Computed values

When Ga2TiO4Se (C2/m) is calculated with r2SCAN+U+rVV10, the atomic volume is 15.6 Å³/atom.
When rhombohedral AlPtO₂ (R3̄m) is calculated with r²SCAN, the atomic volume is 10.4 Å³/atom.